{"formula": "γ''-NbNi3", "sg": "I4/mmm, No. 139", "case": "ε_[001] = +1%, uniaxial", "xc": "HSE06", "lowest optical phonon frequency at Γ (imaginary shown as negative) [cm⁻¹]": 178.8}
{"formula": "tetragonal Ag2PS4", "sg": "I-42m, No. 121", "xc": "PBEsol", "lowest optical phonon frequency at Γ (imaginary shown as negative) [cm⁻¹]": 32.38}
{"formula": "triclinic Zn4Sn3GeN8", "sg": "P1, No. 1", "xc": "PET-OMat-S+D3(BJ) (machine-learned potential)", "lowest optical phonon frequency at Γ (imaginary shown as negative) [cm⁻¹]": 99.73}
{"formula": "orthorhombic Sc2TiPt3", "sg": "Immm, No. 71", "xc": "r²SCAN", "lowest optical phonon frequency at Γ (imaginary shown as negative) [cm⁻¹]": 65.45}
{"formula": "tetragonal ReAlSi", "sg": "I4mm, No. 107", "xc": "PBEsol", "lowest optical phonon frequency at Γ (imaginary shown as negative) [cm⁻¹]": 260.5, "isotropic average of the lattice thermal conductivity tensor at room temperature [W/(m K)]": 22.48, "lattice contribution to the thermal conductivity normal to the c axis at room temperature [W/(m K)]": 23.13, "lattice contribution to the c-axis thermal conductivity at room temperature [W/(m K)]": 21.19, "mean κ_lat of the monoisotopic crystal at room temperature [W/(m K)]": 22.75}
{"formula": "tetragonal Cu3AlS4", "sg": "I-42m, No. 121", "xc": "MACE-MPA-0 (machine-learned potential)", "lowest optical phonon frequency at Γ (imaginary shown as negative) [cm⁻¹]": 88.37}
{"formula": "hexagonal SrPdSb", "sg": "P-6m2, No. 187", "xc": "PBEsol", "lowest optical phonon frequency at Γ (imaginary shown as negative) [cm⁻¹]": 89.15, "300 K lattice-scattering resistivity in the basal plane [uOhm cm]": 16.99, "phonon-induced electrical resistivity in the c direction at room temperature [uOhm cm]": 78.94, "electron-phonon mass enhancement parameter λ": 0.464, "electronic mean free path at room temperature [nm]": 7.146}
{"formula": "monoclinic Sb2SSeTe", "sg": "P21/m, No. 11", "case": "biaxially strained by +1% in the (010) plane", "xc": "MACE-MPA-0+D3(BJ) (machine-learned potential)", "lowest optical phonon frequency at Γ (imaginary shown as negative) [cm⁻¹]": 49.97}
{"formula": "orthorhombic In3GaAs3Sb", "sg": "Pmm2, No. 25", "xc": "PBEsol", "lowest optical phonon frequency at Γ (imaginary shown as negative) [cm⁻¹]": 38.20}
{"formula": "rhombohedral Ti2Ru3P2", "sg": "R3m, No. 160", "xc": "HSE06", "lowest optical phonon frequency at Γ (imaginary shown as negative) [cm⁻¹]": 156.5}
{"formula": "trigonal Nb2Si3C5", "sg": "P3m1, No. 156", "xc": "r²SCAN", "lowest optical phonon frequency at Γ (imaginary shown as negative) [cm⁻¹]": 66.64}
{"formula": "trigonal RuCo2Ag", "sg": "P3m1, No. 156", "case": "at 6 gigapascals", "xc": "PBEsol", "lowest optical phonon frequency at Γ (imaginary shown as negative) [cm⁻¹]": 73.40}